First-principles data

Formula & Symmetry & Case & measured & Method & Remark & Result \\
\hline
YMo2Al4B & I4/mmm & - & - & r2SCAN meta-GGA & - & energy of formation 0.0 eV/atom \\
CaO$_{6}$SbTa & P2/c & - & - & HSE06 hybrid DFT & - & volume 13 Å³/atom \\
Ag$_{3}$P$_{6}$SiSn$_{4}$ & I-42m & - & - & r2SCAN meta-GGA & - & volume 22 Å³/atom \\
PbPoSn$_{2}$Te$_{2}$ & P3m1 & - & - & HSE06 hybrid DFT & - & computed band gap 0.4 eV \\
Na3CrF6 & Ia-3 & - & - & HSE06 hybrid DFT & - & energy of formation -3.0 eV/atom \\
CaF$_{18}$NOP$_{3}$ & P3 & - & - & r2SCAN+rVV10 & - & net moment 0.0 μB/atom \\
BeGe$_{2}$N$_{4}$Zn & I-4 & - & - & r2SCAN meta-GGA & without LO-TO splitting & top optical phonon 765 cm-1 \\
barium diiodide & Fm-3m & - & - & G0W0 with spin-orbit coupling & - & computed band gap 5.7 eV \\
pyrite-type ruthenia & - & - & bulk modulus = 399 GPa (cubic Pa-3) & r2SCAN meta-GGA & - & bulk modulus 267 GPa \\
C$_{4}$CoLiSc$_{2}$ & Immm & - & - & r2SCAN meta-GGA & - & energy of formation -0.3 eV/atom \\
AlCd$_{2}$CuTe$_{4}$ & I-4 & - & - & r2SCAN+rVV10 & - & shear modulus 19 GPa; Young's modulus 51 GPa \\
NO$_{7}$Sc$_{8}$ & Fm-3m & - & - & r2SCAN meta-GGA & - & logarithmic mean energy of the phonons that couple in r2SCAN 32.0 meV; London penetration depth without defects 51 nm; coherence length without defects in r2SCAN 129 nm; spread of the superconducting gap over the Fermi surface in r2SCAN 54 %; product of λ and the phonons' mean square energy in r2SCAN 717 meV² \\
Cu$_{4}$Li$_{2}$S$_{8}$TaV & P-42m & temperature: 300 & - & HSE06 hybrid DFT & - & lattice thermal conductivity along c at 300 K by the Boltzmann equation in HSE06 1.69 W/(m K) \\
thallium bismuth disulfide & R-3m & - & - & HSE06 with spin-orbit coupling & - & band gap by HSE06 with spin-orbit coupling 0.22 eV; inversion energy by HSE06 (negative if inverted) 0.22 eV; topological band gap by HSE06 0.00 eV \\
aluminium monosulfide & P-3m1 & - & - & r2SCAN meta-GGA & - & volume 23 Å³/atom \\
AgCd$_{2}$O$_{12}$Sr$_{2}$V$_{3}$ & I4$_{1}$/acd & temperature: 300, mass of: Ag, mass: 23.0 & - & Boltzmann equation in r2SCAN, with Ag's mass set to 23 & - & share of the lattice thermal conductivity that is tunnelling between modes at 300 K by the Boltzmann equation in r2SCAN, with one element's mass changed 49.00 %; share of the heat-carrying phonons' scattering that is by four-phonon collisions at 300 K by the Boltzmann equation in r2SCAN, with one element's mass changed 19.0 %; free path beyond which half of the heat is carried at 300 K by the Boltzmann equation in r2SCAN, with one element's mass changed 10.8 nm; lattice thermal conductivity along a at 300 K by the Boltzmann equation in r2SCAN, with one element's mass changed 1.27 W/(m K); lattice thermal conductivity along b at 300 K by the Boltzmann equation in r2SCAN, with one element's mass changed 1.27 W/(m K); lattice thermal conductivity along c at 300 K by the Boltzmann equation in r2SCAN, with one element's mass changed 1.39 W/(m K) \\
HfTi$_{3}$ & P6$_{3}$/mmc & (20-21) slab & - & r2SCAN meta-GGA & - & work function 3.9 eV \\
Li2GaAlSi2 & P-4m2 & (201) surface & - & r2SCAN meta-GGA & may be polar & surface energy 0.9 J/m2 \\
K3CoO4 & I-42m & - & - & r2SCAN+U & - & net moment 0.0 μB/atom \\
SrC$_{3}$H & P-3m1 & - & - & r2SCAN meta-GGA & the magnetic order is undecided & net moment 0.0 μB/atom \\
CoHfSn & P-62m & - & - & r2SCAN+DMFT at 600 K with a fixed double counting, paramagnetic, with an assumed rate for phonons & with mostly assumed scattering & resistivity at 600 K by DMFT 119 μΩ cm; Seebeck coefficient at 600 K by DMFT 11 μV/K \\
In$_{2}$Lu$_{2}$SeTe$_{3}$ & R-3m & (0001) slab & - & r2SCAN meta-GGA & - & surface energy 0.1 J/m2 \\
platinum monoboride & P-3m1 & - & - & r2SCAN meta-GGA & - & net moment 0.0 μB/atom \\
BC$_{14}$NSi$_{16}$ & P1 & - & - & r2SCAN meta-GGA & - & net moment 0.0 μB/atom \\